DFT results

crystal & case & functional & remark & result \\
\hline
SiCl4 adsorbed at 4.0 N(CH3)2 nm⁻² precoverage on the Si-terminated tetragonal MoSi2(112) surface & 1.24 nm² surface supercell & rev-vdW-DF2 & this method missed its lab check on clean surfaces & adsorbate binding energy (negative = attractive) -0.37 eV; E_ads − E_ads(clean surface), positive if weaker 0.04 eV \\
p(2×1)-O/Mo(110) with O at 0.5 ML in 3-fold hollow sites & one impact of a neutral 25 eV Ar atom, normal incidence, aimed 0.1 Å from the highest atom (O), path passing 0.10 Å from O 1.1 Å above the top and 1.65 Å from Mo at the top, slab at 0 K, at peak force on the projectile & r²SCAN & not checked against measurements; one trajectory, not a mean & potential energy referenced to the undisturbed surface and a distant projectile 11.50 eV \\
bixbyite indium oxide & indium–oxygen divacancy, In site, CN = 6 (O), d_avg = 2.19 Å, M = 2 μB (q = +3), 1 μB (q = +2) & DD-r2SCAN & the same atoms are lower as another defect; such values missed their lab check & emission FWHM at 0 K for electron capture in charge state +3 0.48 eV \\
(2×1)-reconstructed Si(100) surface with each dimer capped by one NH2 and one H and all NH2 on the same side of the row & band of the twist of NH2 bonded to Hf and Si (one mode per cell) at the reacting site after the step N-H* + HfCl4 → N-HfCl3* + HCl, 1.2 nm² supercell & r2SCAN+rVV10 & not checked against measurements; the product may have lower forms & IR intensity per cell from the dynamic dipole normal to the surface 0.0 km/mol \\